First-principles data

Sc3PtGa2Al3 (P-62m), Zr substituting for Sc, 1 in 9 by HISS => electronic density of states near the Fermi level (within about 0.4 eV) 0.204 states/eV per atom
rhombohedral Mg$_2$Zn$_3$S$_2$Te$_3$ (#160), (11-20) facet, 8.4 Å slab by MS-B86bl => E$_{vac}$ − E$_{CBM}$ 3.12 eV
cubic Y$_2$PdAg intermetallic (#225), zinc substituting for silver (Zn$_{Ag}$), substitution level 1/8 by DFT-HSE06 => electronic density of states near the Fermi level (within about 0.4 eV) 0.559 states/eV per atom
orthorhombic barium calcium silicide BaCaSi (#62), (010) facet, 10.0 Å slab by rMS-RPBEl => computed lowest direct band-gap energy E$_{dir}$ 0.570 eV
monoclinic Ta$_2$NbSbO$_{10}$ (#8), neutral oxygen self-interstitial (O$_{i}$), 28-site supercell, all Δμ = 0 relative to the elemental phases by MACE-MPA-0+D3(BJ) (machine-learned potential) => E$_f$ 0.60 eV
orthorhombic iron cobalt boride FeCo$_2$B$_4$ (#71) by DFT-HSE06 => computed electronic band gap 0.00 eV
Hf2NiSi2 (P4/mbm), neutral Ni vacancy, 30-atom cell, from the pure elements by BEEF-vdW (remark: doubtful: it includes the strain energy of another functional's geometry) => E$_f$ 2.87 eV
triclinic Li$_4$Tl$_2$Al$_2$Se$_3$S$_5$ (#1) by SevenNet-0 (machine-learned potential) => V/N 23.7 Å3/atom